Relaxed structures from a DFT study of a free-standing (001) film of 6 cation layers cut from antipolar orthorhombic (Pbca) ZrO2; indexed on a 10.1 × 5.3 × 5.1 Å cell, bare, doped with 2 Y for Zr and 1 O vacancy per 53 Å² cell

They can include metastable forms, forms that only their symmetry keeps from distorting, and reference structures, such as a clean host or a free molecule. Many lattices were held, and may come from another functional. Learned potentials proposed many of the starting structures, and made any amorphous part.

A film (47 O, 2 Y and 22 Zr atoms), relaxed in r2SCAN+rVV10:
71
Lattice="5.2627 0 0 0 10.0684 0 0 0 29" pbc="T T F"
O 4.242 0.048 6.981
O 1.619 5.105 6.999
O 1.882 1.997 7.697
O 4.515 3.161 7.692
Zr 0.023 1.39 8.134
Zr 2.66 3.759 8.145
Zr 0.451 6.126 8.228
Zr 3.076 9.088 8.209
O 4.64 7.939 8.733
O 2.005 7.271 8.763
O 4.015 5.314 9.301
O 1.374 9.904 9.26
O 3.926 0.315 9.488
O 1.3 4.827 9.518
O 0.593 2.145 10.187
O 3.23 3.006 10.185
Zr 5.186 8.935 10.641
Zr 2.416 1.227 10.696
Zr 5.046 3.92 10.72
Zr 2.551 6.249 10.67
O 0.733 7.184 11.296
O 3.354 8.018 11.251
O 4.044 0.27 11.932
O 1.309 9.877 11.904
O 1.419 4.86 11.994
O 3.94 5.337 11.969
O 4.633 3.009 12.644
O 2.013 2.137 12.656
Zr 0.181 1.21 13.21
Zr 0.262 6.243 13.245
Zr 2.859 8.932 13.176
Zr 2.841 3.917 13.261
O 4.665 8.012 13.757
O 2.034 7.18 13.872
O 1.387 9.887 14.43
O 3.92 0.235 14.458
O 1.311 4.839 14.555
O 4.043 5.323 14.552
O 0.647 2.174 15.11
O 3.356 2.957 15.161
Zr 2.457 1.195 15.695
Zr 5.153 8.892 15.681
Zr 5.115 3.959 15.754
Zr 2.439 6.21 15.902
O 0.603 7.08 16.281
O 3.353 7.967 16.336
O 4.098 0.258 17
O 1.349 9.808 16.959
O 1.284 4.755 17.155
O 3.854 5.095 17.184
O 1.915 2.18 17.439
Zr 2.92 8.956 18.211
Zr 0.354 1.06 18.359
Zr 2.618 3.776 18.528
Zr 0.129 6.054 18.5
O 4.482 2.787 18.578
O 1.884 7.173 18.607
O 4.371 7.733 19.102
O 1.441 9.689 19.507
O 4.078 0.241 19.592
O 1.345 4.869 19.768
O 1.524 2.195 19.908
O 3.962 5.044 19.86
Y 2.669 6.704 20.629
Y 5.134 3.369 20.719
Zr 5.227 8.897 20.946
Zr 2.567 0.748 21.117
O 0.664 7.108 21.312
O 3.3 8.759 21.529
O 3.603 2.289 21.739
O 0.86 0.257 22.019

A film (47 O, 2 Y and 22 Zr atoms), relaxed in r2SCAN+rVV10:
71
Lattice="5.2627 0 0 0 10.0684 0 0 0 29.3" pbc="T T F"
O 1.629 4.929 7.009
O 4.256 9.93 6.998
O 1.891 1.815 7.684
O 4.523 2.976 7.691
Zr 0.039 1.212 8.141
Zr 2.67 3.575 8.149
Zr 0.462 5.947 8.24
Zr 3.092 8.91 8.229
O 2.016 7.095 8.785
O 4.653 7.76 8.757
O 4.025 5.132 9.297
O 1.393 9.725 9.287
O 3.941 0.136 9.51
O 1.313 4.651 9.528
O 0.615 1.966 10.176
O 3.242 2.819 10.184
Zr 2.426 1.049 10.718
Zr 5.058 3.735 10.721
Zr 2.562 6.074 10.683
Zr 5.205 8.763 10.657
O 0.75 7.019 11.325
O 3.386 7.832 11.289
O 1.323 9.693 11.946
O 4.071 0.081 11.964
O 1.425 4.681 12.001
O 3.958 5.153 11.953
O 4.646 2.805 12.632
O 2.011 1.95 12.654
Zr 2.886 8.765 13.197
Zr 0.205 1.033 13.253
Zr 2.853 3.739 13.257
Zr 0.268 6.057 13.256
O 2.059 7.007 13.859
O 4.629 7.779 13.926
O 3.936 0.043 14.49
O 4.08 5.114 14.496
O 1.422 9.674 14.515
O 1.34 4.676 14.59
O 3.323 2.751 15.086
O 0.659 1.961 15.161
Zr 2.486 1.019 15.743
Zr 5.086 3.733 15.799
Zr 2.491 6.075 15.812
Zr 5.128 8.796 15.805
O 0.871 7.104 16.359
O 3.639 7.605 16.857
O 4.034 0.162 16.989
O 3.768 4.961 16.978
O 1.229 9.719 17.127
O 1.276 4.687 17.247
O 2.05 1.9 17.592
O 4.494 2.763 17.61
Zr 0.204 1.158 18.259
Zr 2.741 3.66 18.341
Y 5.15 6.193 18.286
Y 2.906 9.038 18.507
O 1.332 7.64 19.245
O 3.65 5.069 19.548
O 4.479 0.087 19.667
O 0.917 2.757 19.655
O 3.97 7.592 20.017
O 1.696 0.097 20.171
O 0.971 5.295 20.335
O 3.514 2.692 20.392
Zr 0.351 8.63 20.623
Zr 2.564 6.361 20.964
Zr 1.897 1.87 21.077
Zr 4.86 4.068 21.138
O 1.491 7.764 21.975
O 3.666 5.266 22.185
O 0.677 2.784 22.302

A film (47 O, 2 Y and 22 Zr atoms), relaxed in r2SCAN+rVV10:
71
Lattice="5.2627 0 0 0 10.0684 0 0 0 29.2" pbc="T T F"
O 1.568 4.965 7.038
O 4.188 9.977 7.024
O 1.829 1.858 7.731
O 4.462 3.021 7.733
Zr 5.235 1.25 8.173
Zr 2.608 3.62 8.184
Zr 0.398 5.987 8.266
Zr 3.024 8.95 8.253
O 1.951 7.132 8.804
O 4.592 7.802 8.764
O 3.961 5.175 9.336
O 1.322 9.767 9.305
O 3.872 0.18 9.532
O 1.249 4.69 9.557
O 0.547 2.008 10.221
O 3.177 2.866 10.232
Zr 2.361 1.092 10.742
Zr 2.494 6.108 10.716
Zr 5.138 8.79 10.672
Zr 4.996 3.781 10.755
O 0.672 7.042 11.334
O 3.297 7.89 11.263
O 4.004 0.125 11.98
O 1.365 4.708 12.032
O 3.895 5.192 11.996
O 1.25 9.741 11.95
O 1.948 1.986 12.716
O 4.587 2.846 12.685
Zr 2.794 8.795 13.182
Zr 0.129 1.07 13.271
Zr 2.799 3.772 13.304
Zr 0.215 6.068 13.298
O 2.023 7.012 13.824
O 4.577 7.844 13.833
O 3.841 0.086 14.5
O 1.348 9.73 14.492
O 1.275 4.653 14.602
O 4.019 5.14 14.553
O 3.26 2.787 15.197
O 0.567 1.941 15.285
Zr 5.07 8.795 15.686
Zr 2.412 1.074 15.79
Zr 2.426 6.022 15.842
Zr 5.057 3.772 15.933
O 0.725 7.082 16.153
O 3.534 7.664 16.807
O 3.964 0.066 17.013
O 3.739 5.01 17.043
O 1.227 9.597 17.053
O 1.193 4.795 17.195
O 1.978 1.858 17.73
O 4.66 2.789 17.862
Zr 0.15 1.002 18.177
Y 5.113 6.39 18.182
Zr 2.801 8.939 18.425
Y 2.649 3.757 18.544
O 1.722 7.278 18.909
O 4.045 0.333 19.604
O 3.874 5.233 19.644
O 1.439 10 19.657
O 4.042 7.875 19.832
O 1.239 4.912 20.416
O 3.42 2.849 20.824
Zr 2.468 6.607 20.779
Zr 2.642 0.997 21.129
Zr 4.687 4.395 21.2
Zr 5.236 9.268 21.152
O 1.167 7.766 21.692
O 0.825 0.957 21.862
O 3.705 5.71 22.176
O 3.592 9.734 22.168

A film (47 O, 2 Y and 22 Zr atoms), relaxed in r2SCAN+rVV10:
71
Lattice="5.2627 0 0 0 10.0684 0 0 0 29.1" pbc="T T F"
O 1.583 5.047 7.005
O 4.211 10.052 6.998
O 1.846 1.934 7.685
O 4.479 3.097 7.69
Zr 5.256 1.333 8.141
Zr 2.626 3.696 8.145
Zr 0.418 6.066 8.238
Zr 3.047 9.029 8.228
O 1.975 7.214 8.777
O 4.608 7.88 8.756
O 3.98 5.251 9.296
O 1.348 9.844 9.286
O 3.897 0.253 9.514
O 1.269 4.768 9.523
O 0.57 2.083 10.178
O 3.2 2.935 10.18
Zr 2.379 1.168 10.716
Zr 5.013 3.853 10.719
Zr 2.522 6.198 10.679
Zr 5.159 8.885 10.657
O 0.7 7.13 11.301
O 3.345 7.953 11.296
O 1.281 9.81 11.947
O 4.028 0.203 11.977
O 1.387 4.798 11.99
O 3.912 5.267 11.951
O 1.964 2.077 12.646
O 4.596 2.924 12.64
Zr 0.222 6.177 13.228
Zr 2.85 8.906 13.213
Zr 0.166 1.156 13.259
Zr 2.805 3.848 13.262
O 2.011 7.135 13.829
O 4.598 7.906 13.941
O 3.887 0.197 14.528
O 4.051 5.227 14.491
O 1.396 9.831 14.508
O 1.285 4.81 14.559
O 3.247 2.89 15.145
O 0.605 2.099 15.156
Zr 2.398 1.17 15.833
Zr 5.035 3.833 15.836
Zr 2.473 6.152 15.759
Zr 5.095 8.964 15.795
O 1.095 7.423 16.46
O 3.787 7.655 16.816
O 3.71 5.081 16.979
O 3.911 0.24 17.055
O 1.226 4.865 17.113
O 1.131 9.954 17.068
O 1.875 2.134 17.733
O 4.501 2.925 17.747
Y 5.258 6.374 18.181
Zr 0.004 1.197 18.409
Zr 2.637 3.87 18.387
Y 2.752 8.899 18.392
O 1.412 7.497 19.445
O 3.912 5.21 19.452
O 1.262 9.984 19.576
O 3.898 0.278 19.782
O 1.331 4.908 19.904
O 3.986 7.719 20.211
O 0.625 2.269 20.302
O 3.258 2.921 20.301
Zr 2.267 1.167 20.782
Zr 4.884 4.034 20.758
Zr 2.652 6.278 20.907
Zr 0.447 8.619 20.96
O 3.875 5.14 22.05
O 1.305 7.21 22.021
O 1.394 0.006 22.102

A film (47 O, 2 Y and 22 Zr atoms), relaxed in r2SCAN+rVV10:
71
Lattice="5.2627 0 0 0 10.0684 0 0 0 29.4" pbc="T T F"
O 1.589 5.008 6.999
O 4.216 10.024 6.977
O 1.852 1.902 7.694
O 4.488 3.065 7.694
Zr 5.258 1.294 8.135
Zr 2.631 3.663 8.144
Zr 0.419 6.026 8.229
Zr 3.05 8.988 8.2
O 4.613 7.842 8.718
O 1.975 7.173 8.762
O 3.98 5.216 9.301
O 1.35 9.808 9.255
O 3.899 0.213 9.482
O 1.267 4.724 9.517
O 0.569 2.041 10.203
O 3.199 2.902 10.181
Zr 5.171 8.839 10.63
Zr 2.398 1.122 10.697
Zr 5.009 3.819 10.721
Zr 2.511 6.148 10.672
O 3.333 7.918 11.246
O 0.695 7.079 11.273
O 4.041 0.17 11.919
O 1.296 9.779 11.9
O 1.374 4.75 11.992
O 3.9 5.236 11.964
O 1.994 2.032 12.683
O 4.59 2.906 12.651
Zr 0.168 1.137 13.193
Zr 0.211 6.131 13.238
Zr 2.854 8.803 13.16
Zr 2.789 3.841 13.285
O 2.016 7.06 13.796
O 4.661 7.921 13.794
O 3.903 0.177 14.412
O 1.378 9.777 14.424
O 4.007 5.209 14.538
O 1.251 4.778 14.576
O 0.636 2.094 15.203
O 3.241 2.888 15.18
Zr 2.463 1.069 15.608
Zr 5.074 8.926 15.738
Zr 2.462 6.117 15.803
Zr 5.024 3.838 15.905
O 3.36 7.901 16.229
O 0.777 7.247 16.419
O 3.901 0.243 16.948
O 1.22 0.034 16.978
O 3.897 5.334 17.107
O 1.269 4.757 17.182
O 4.417 2.857 17.722
Zr 5.262 1.126 18.304
Zr 0.132 6.346 18.258
Y 2.748 8.793 18.302
Y 2.751 4.114 18.767
O 4.811 8.128 18.812
O 2.031 6.733 18.984
O 1.522 2.303 19.15
O 1.311 9.883 19.541
O 3.949 0.429 19.671
O 4.212 5.468 19.815
Zr 2.335 1.268 20.672
O 1.474 4.709 20.743
O 3.703 2.882 20.869
Zr 5.25 9.053 20.921
Zr 2.533 6.604 21.112
O 3.33 8.466 21.162
Zr 4.854 4.424 21.386
O 0.773 7.376 21.599
O 0.898 0.602 21.881
O 3.694 5.584 22.423

A film (47 O, 2 Y and 22 Zr atoms), relaxed in r2SCAN+rVV10:
71
Lattice="5.2627 0 0 0 10.0684 0 0 0 29.2" pbc="T T F"
O 1.623 4.98 7.004
O 4.252 9.973 7
O 1.883 1.86 7.696
O 4.519 3.022 7.669
Zr 0.028 1.259 8.145
Zr 2.672 3.622 8.138
Zr 0.456 5.99 8.239
Zr 3.085 8.951 8.229
O 2.01 7.138 8.783
O 4.642 7.801 8.771
O 4.021 5.177 9.299
O 1.386 9.767 9.281
O 3.94 0.173 9.512
O 1.307 4.69 9.525
O 0.598 2.006 10.191
O 3.246 2.863 10.151
Zr 2.428 1.099 10.702
Zr 5.048 3.787 10.724
Zr 2.554 6.117 10.679
Zr 5.194 8.808 10.668
O 0.745 7.065 11.32
O 3.376 7.865 11.32
O 1.327 9.741 11.932
O 4.047 0.127 11.969
O 1.43 4.749 12.006
O 3.947 5.203 11.961
O 2.021 2.03 12.608
O 4.614 2.87 12.621
Zr 0.217 1.106 13.179
Zr 0.233 6.134 13.25
Zr 2.89 8.809 13.225
Zr 2.844 3.811 13.29
O 4.671 7.915 13.869
O 2.003 7.093 13.961
O 3.882 0.175 14.543
O 4.06 5.225 14.522
O 1.408 9.76 14.497
O 1.321 4.731 14.553
O 0.678 2.057 14.965
O 3.324 2.829 15.209
Zr 2.389 1.122 15.743
Zr 5.167 3.754 15.834
Zr 2.455 6.113 15.848
Zr 5.119 9.052 15.824
O 3.737 7.66 16.485
O 1.07 7.59 16.718
O 1.096 0.093 17.043
O 3.73 4.816 17.023
O 1.033 5.142 16.985
O 3.803 0.317 17.209
O 0.8 2.707 17.483
Zr 4.904 6.399 17.924
Y 2.506 8.729 18.335
Zr 5.207 1.232 18.588
O 2.83 6.435 18.633
Y 2.086 4.236 18.789
O 4.725 8.003 19.23
O 3.731 2.703 19.322
O 1.423 0.227 19.511
O 0.069 5.313 19.626
O 4.127 0.266 20.237
O 1.078 2.684 20.255
O 2.02 8.036 20.542
Zr 3.5 6.768 20.649
Zr 4.639 3.651 20.863
O 2.97 4.867 20.918
Zr 2.53 1.341 21.032
Zr 0.361 9.077 21.08
O 4.662 7.615 21.996
O 3.773 2.456 22.118
O 1.386 0.291 22.2

A film (47 O, 2 Y and 22 Zr atoms), relaxed in r2SCAN+rVV10:
71
Lattice="5.2627 0 0 0 10.0684 0 0 0 29.2" pbc="T T F"
O 1.705 5.071 7.018
O 4.322 10.065 6.995
O 1.956 1.951 7.703
O 4.596 3.115 7.676
Zr 0.099 1.346 8.145
Zr 2.748 3.709 8.149
Zr 3.156 9.034 8.219
Zr 0.532 6.07 8.255
O 2.076 7.222 8.812
O 4.713 7.88 8.754
O 4.095 5.262 9.329
O 1.456 9.851 9.266
O 4.01 0.251 9.501
O 1.38 4.767 9.54
O 0.668 2.085 10.201
O 3.32 2.941 10.154
Zr 2.502 1.177 10.696
Zr 5.117 3.866 10.742
Zr 2.623 6.188 10.707
Zr 0.01 8.874 10.65
O 0.815 7.139 11.345
O 3.462 7.935 11.318
O 4.129 0.189 11.942
O 1.404 9.813 11.917
O 1.499 4.81 12.022
O 4.015 5.276 12.001
O 2.107 2.096 12.613
O 4.674 2.938 12.627
Zr 0.281 1.174 13.167
Zr 2.956 8.887 13.205
Zr 2.908 3.874 13.313
Zr 0.321 6.193 13.285
O 2.101 7.156 13.925
O 4.717 7.958 13.938
O 3.953 0.249 14.488
O 1.468 9.836 14.479
O 1.395 4.803 14.565
O 4.145 5.278 14.58
O 0.755 2.165 14.927
O 3.393 2.931 15.287
Zr 2.454 1.196 15.714
Zr 5.195 9.055 15.8
Zr 5.254 3.815 15.894
Zr 2.597 6.17 15.857
O 1.19 7.618 16.591
O 3.885 7.647 16.687
O 3.94 0.311 17.047
O 1.215 5.145 16.988
O 1.229 0.125 17.054
O 3.827 5.029 17.226
O 0.888 2.654 17.419
Zr 5.195 6.415 18.154
Y 2.663 8.837 18.247
Zr 0.012 1.126 18.578
Y 2.112 4.034 18.717
O 1.771 6.932 19.047
O 3.831 2.653 19.07
O 0.238 4.891 19.534
O 4.198 7.544 19.505
O 1.124 9.718 19.623
O 3.832 0.131 19.768
O 1.028 2.263 20.17
Zr 4.562 3.442 20.721
O 3.035 4.856 20.77
Zr 2.489 6.811 20.901
Zr 5.053 8.861 21.123
Zr 2.301 0.786 21.152
O 0.721 7.154 21.651
O 3.143 8.633 21.729
O 3.527 2.164 21.875
O 0.781 0.134 22.205

A film (47 O, 2 Y and 22 Zr atoms), relaxed in r2SCAN+rVV10:
71
Lattice="5.2627 0 0 0 10.0684 0 0 0 29.5" pbc="T T F"
O 1.662 4.438 7.018
O 4.341 9.48 7.564
O 4.521 2.684 7.797
O 1.948 1.396 8.035
Zr 0.478 5.575 8.024
Zr 2.715 3.258 8.339
O 1.648 7.12 8.431
Zr 0.011 0.975 8.528
Zr 2.823 8.9 8.709
O 4.01 5.065 9.104
O 1.31 4.644 9.558
O 1.227 9.672 9.818
O 3.836 0.206 9.927
O 3.73 7.713 10.075
O 0.563 2.057 10.395
O 3.203 2.883 10.373
Zr 2.485 6.074 10.601
Zr 5.026 3.833 10.917
Zr 2.335 1.178 11.136
Zr 5.026 8.917 11.281
O 1.138 7.314 11.403
O 3.858 5.378 11.907
O 1.398 4.775 12.059
O 3.807 0.277 12.365
O 1.206 9.892 12.432
O 4.589 3.18 12.824
O 1.988 2.203 12.969
O 4.309 7.996 13.015
Y 0.238 6.199 13.347
Zr 2.789 3.973 13.473
Zr 2.663 9.06 13.684
Y 0.015 1.35 13.792
O 1.95 7.301 14.321
O 3.958 5.335 14.798
O 1.323 4.789 14.85
O 3.872 0.012 15.039
O 1.315 9.92 15.067
O 3.486 2.811 15.366
O 0.775 2.242 15.78
Zr 5.084 4.006 16.131
Zr 2.488 6.268 16.098
Zr 2.473 1.242 16.264
Zr 5.176 9.043 16.398
O 0.678 7.201 16.759
O 3.351 8.022 16.82
O 1.408 4.883 17.447
O 3.923 5.323 17.399
O 4.04 0.353 17.583
O 1.309 9.949 17.59
O 4.616 3.045 18.142
O 2.022 2.196 18.208
Zr 0.291 6.282 18.681
Zr 0.169 1.338 18.841
Zr 2.801 3.976 18.758
Zr 2.945 8.967 18.791
O 4.787 8.088 19.225
O 2.097 7.208 19.266
O 4.044 5.405 19.906
O 1.443 9.908 19.991
O 1.327 4.908 20.126
O 4.001 0.321 20.219
O 0.725 2.294 20.733
O 3.359 2.951 20.674
Zr 4.897 4.109 21.208
Zr 2.291 1.132 21.257
Zr 2.667 6.453 21.292
Zr 0.081 8.835 21.314
O 3.463 8.22 21.687
O 0.83 7.059 21.785
O 3.721 5.118 22.435
O 1.113 0.106 22.482

A film (47 O, 2 Y and 22 Zr atoms), relaxed in r2SCAN+rVV10:
71
Lattice="5.2627 0 0 0 10.0684 0 0 0 29.5" pbc="T T F"
O 1.659 4.374 7.022
O 4.351 9.41 7.556
O 4.518 2.624 7.776
O 1.964 1.312 8.02
Zr 0.49 5.526 8.031
Zr 2.718 3.192 8.332
O 1.661 7.071 8.442
Zr 0.017 0.917 8.507
Zr 2.819 8.87 8.701
O 4.015 5.029 9.087
O 1.324 4.598 9.568
O 1.216 9.608 9.817
O 3.844 0.171 9.91
O 3.688 7.693 10.111
O 0.582 2.016 10.345
O 3.22 2.847 10.356
Zr 2.494 6.037 10.597
Zr 5.031 3.777 10.911
Zr 2.336 1.134 11.131
Zr 5.04 8.865 11.283
O 1.064 7.216 11.405
O 3.906 5.379 11.89
O 1.369 4.809 12.091
O 3.807 0.176 12.351
O 1.225 9.837 12.417
O 4.603 3.142 12.791
O 1.98 2.197 12.871
O 4.374 7.888 13.077
Zr 0.259 6.159 13.324
Zr 2.806 3.948 13.498
Zr 2.687 9.022 13.708
Y 0.037 1.307 13.768
O 1.792 7.277 14.163
O 3.998 5.477 14.639
O 1.356 4.886 14.726
O 3.882 0.034 15.006
O 1.337 9.843 15.037
O 3.345 2.836 15.259
O 0.712 2.091 15.728
Y 5.098 4.011 16.146
Zr 2.487 6.306 16.08
Zr 2.45 1.254 16.236
Zr 5.165 9.075 16.396
O 0.686 7.24 16.71
O 3.323 8.071 16.689
O 1.437 4.983 17.45
O 3.88 5.433 17.405
O 4.025 0.395 17.569
O 1.314 9.975 17.581
O 1.982 2.274 18.15
O 4.573 3.102 18.267
Zr 0.266 6.331 18.653
Zr 0.157 1.385 18.83
Zr 2.771 4.045 18.763
Zr 2.916 9.04 18.795
O 4.769 8.158 19.143
O 2.072 7.282 19.246
O 4.02 5.47 19.904
O 1.421 9.979 19.987
O 1.301 4.975 20.121
O 3.97 0.389 20.201
O 0.698 2.345 20.727
O 3.301 3.017 20.741
Zr 4.865 4.166 21.201
Zr 2.266 1.201 21.269
Zr 2.641 6.513 21.274
Zr 0.063 8.901 21.292
O 3.435 8.291 21.625
O 0.805 7.132 21.77
O 3.715 5.207 22.429
O 1.072 0.159 22.478

A film (47 O, 2 Y and 22 Zr atoms), relaxed in r2SCAN+rVV10:
71
Lattice="5.2627 0 0 0 10.0684 0 0 0 29.6" pbc="T T F"
O 3.88 9.733 6.989
O 4.035 2.666 7.218
O 1.318 4.582 7.2
Zr 4.793 1.118 8.115
Zr 2.548 3.422 8.287
Zr 3.002 8.494 8.287
O 1.449 1.737 8.465
Zr 0.358 5.671 8.533
O 2.056 6.703 8.846
O 4.656 7.471 8.756
O 1.41 9.365 9.404
O 3.932 4.775 9.507
O 3.969 9.803 9.474
O 3.779 2.213 9.845
O 1.274 4.341 9.808
Zr 2.416 0.705 10.579
Zr 5.141 8.529 10.788
Zr 2.514 5.839 10.898
Zr 5.016 3.544 11.112
O 0.697 6.769 11.248
O 0.989 1.911 11.32
O 3.322 7.636 11.37
O 3.949 10.061 11.893
O 1.305 9.545 12
O 3.907 4.978 12.183
O 1.413 4.512 12.325
O 4.193 2.578 12.77
Zr 0.178 0.936 13.173
Zr 2.857 8.76 13.365
Y 0.202 6.053 13.507
Zr 2.804 3.806 13.775
O 4.66 8.014 13.804
O 1.577 2.19 14.037
O 2.054 7.116 14.226
O 3.919 0.259 14.485
O 1.403 9.845 14.549
O 3.933 5.221 14.933
O 1.287 4.723 15.103
O 3.668 2.809 15.524
Zr 2.458 1.163 15.752
Y 5.161 8.877 15.878
Zr 2.462 6.217 16.175
Zr 5.052 4.005 16.408
O 3.239 8.009 16.697
O 1.033 2.372 16.752
O 0.654 7.044 16.8
O 4.006 0.402 17.17
O 1.414 10.005 17.199
O 3.904 5.393 17.557
O 1.381 4.867 17.795
Zr 0.22 1.316 18.343
O 4.238 3.009 18.296
Zr 2.9 9.117 18.446
Zr 0.233 6.446 18.727
Zr 2.771 4.142 19.076
O 4.665 8.222 19.212
O 2.035 7.39 19.254
O 1.547 2.523 19.585
O 1.406 10.051 19.683
O 4.015 0.597 19.805
O 3.932 5.627 20.069
O 1.245 5.199 20.559
Zr 2.432 1.333 20.942
Zr 5.218 9.287 21.088
O 3.592 3.148 21.208
Zr 2.523 7.017 21.283
Zr 4.763 4.702 21.611
O 3.281 8.894 21.599
O 0.709 7.577 21.814
O 0.888 0.764 22.061
O 3.582 5.847 22.611
